First-principles data

CH2NH2* → CHNH2* + H* on Co/Si-terminated CoSi(100) by harmonic transition-state theory on r2SCAN+rVV10//rev-vdW-DF2 (remark: the same calculation in rev-vdW-DF2 missed its lab check on barriers; the barrier may be too low, as DFT didn't follow the whole path; the slab's lower magnetic state isn't used) -> base-10 logarithm of the forward reaction rate constant in s⁻¹ at 200 °C 4.3, base-10 logarithm of the forward reaction rate constant in s⁻¹ at 300 °C 6.0, base-10 logarithm of the forward reaction rate constant in s⁻¹ at 400 °C 7.3, log10 of the backward rate constant in site⁻¹ s⁻¹ at 300 °C and unit coverages 7.1
surface reaction CHCHCCH* + O* ⟶ CHCCHC* + OH* on the Ru(10-11) slab by harmonic transition-state theory on rev-vdW-DF2 (remark: this method missed its lab check on barriers) -> log₁₀(k1/s⁻¹), forward step, per site with θ = 1 for each adsorbed reactant, T = 200 °C -0.7, log₁₀(k1/s⁻¹), forward step, per site with θ = 1 for each adsorbed reactant, T = 300 °C 1.8, log₁₀(k1/s⁻¹), forward step, per site with θ = 1 for each adsorbed reactant, T = 400 °C 3.5, log10 of the backward rate constant in site⁻¹ s⁻¹ at 300 °C and unit coverages 3.8
Y:AlN (layered hexagonal, held planar, 25 cat.% Y, full dopant columns along [0001]), fully relaxed Al36Y12N48 supercell by DFT (r2SCAN) (remark: not checked against measurements) -> cell length a 3.440 Å, cell length c 4.552 Å
TiN [Fm-3m], Mo impurity, chemical-potential range limited by precipitation of the pure elements or by vacancies forming spontaneously, without other compounds as competing phases by DFT (r2SCAN) (remark: this method missed its lab check) -> equilibrium activation energy for diffusion by the Ti vacancy mechanism, relative to its most stable site (Ti-rich limit) 6.31 eV, equilibrium activation energy for diffusion by the Ti vacancy mechanism, relative to its most stable site (N-rich limit) 4.09 eV
bare Co(0001) versus methylated amorphous SiO2 (a model of SiOCH), with 2.8 Si-CH3 and 1.4 OH per nm², initial uptake of bis(ethylcyclopentadienyl)ruthenium after the inhibitor butanal (100 Pa; a layer with a one-molecule gap in each cell wherever it stays), precursor at 10 Pa by transition-state theory on rev-vdW-DF2//r2SCAN+rVV10 (no better than guessing on published processes) (remark: this method missed its lab check on sticking probabilities; first steps on ideal surfaces, not a film's selectivity; one patch of a glass that a learned potential made; the limits are for a further step that takes 1 s or no time; the slab may have a lower form; this approach missed its lab check on selectivity; uptake on Co(0001) is rough; uptake on SiOCH may be too high) -> lower limit of log10 of the uptake-rate ratio Co(0001)/SiOCH at 150 °C 0.2, log10(uptake rate on Co(0001) / uptake rate on SiOCH) at 150 °C, upper limit 3.1
reactant complex of the gas-phase protolysis Cu(Me-amd) + HCl → CuCl + HMe-amd, singlet; HMe-amd: N,N'-dimethylacetamidine, Me-amd: N,N'-dimethylacetamidinate by ωB97M-V//ωB97X-D3(BJ) (remark: not checked against measurements) -> ΔH(298 K) relative to separated reactants -54.6 kJ/mol
Al-doped 4H-SiC (P6₃mc, 1.0×10²¹ cm⁻³, 2.08% of C sites substituted), periodically repeated neutral dopants, h site coordinated by 4 Si, r2SCAN lattice constants of the pristine host, site symmetry 3m, no SOC by LAK on r2SCAN geometries (remark: not checked against measurements; another form is close in energy, and other methods may prefer it; the valence band edge is ill-defined) -> majority-spin VB edge shift (doped − undoped), lowest split level -0.201 eV, spectral weight of the lowest level of the split valence band edge (majority spin) 72 %, energy shift on doping of the second-lowest component of the split valence band maximum in the majority-spin channel 0.958 eV, spectral weight of the second-lowest majority-spin level derived from the valence-band edge 22 %
(01-12) face of α-AlF3 after addition of one AlF3 formula unit, ligand transfer F* + TiCl4 → Cl* + TiFCl3, which hands Cl to the added Al atom (originally bonded to 5 F), surface unit cell of 1.92 nm² by r2SCAN+rVV10 (remark: not checked against measurements) -> energy of adsorption before the reaction step (negative if bound) -1.65 eV, reaction energy ΔE = E(separated products) − E(separated reactants) 0.10 eV, reaction energy from the separated reactants to the adsorbed products, before desorption -1.71 eV, desorption energy of the volatile product 1.81 eV
EI fragmentation Te(NH2)2 + e⁻ → [NH2]⁺ + Te(NH2) + 2e⁻ (gas phase) by B2GP-PLYP-D3(BJ)//ωB97X-D3(BJ) (remark: not checked against measurements) -> thermochemical threshold Eth(0 K) 13.33 eV
polar orthorhombic (Pca21) Hf0.25Zr0.75O2 with Ce on 3.12% of the cation sites, cell relaxed to zero stress, single Zr24Hf7CeO64 SQS, all units switched together via the tetragonal structure by r2SCAN+rVV10 (remark: this method missed its lab check; real films switch at far lower fields) -> forward-switching intrinsic Ec, from the steepest gradient of the energy–polarization path 11.4 MV/cm, intrinsic coercive field from the maximum slope of the switching path, backward 11.5 MV/cm
Si2N2O [Cmc21], Zn on Si's site, net spin 1 μB at charge -1 and 0 μB at charge -2 by hybrid DFT (HSE06) (remark: the carrier changes its orbital on the way; such barriers missed their lab check, and real ones can be far lower) -> Marcus hole-capture barrier, q = -2 0.30 eV
silylation channel of the gas-phase WF6 + SiH4 reaction leading to W(SiH3)F5 + HF by ωB97M-V//ωB97X-D3(BJ) (remark: not checked against measurements) -> enthalpy change of the reaction at 298 K 160.3 kJ/mol, free enthalpy of reaction ΔrG at 100 °C and 1 bar 147.4 kJ/mol, free enthalpy of reaction ΔrG at 200 °C and 1 bar 144.3 kJ/mol, free enthalpy of reaction ΔrG at 300 °C and 1 bar 140.9 kJ/mol, free enthalpy of reaction ΔrG at 400 °C and 1 bar 137.6 kJ/mol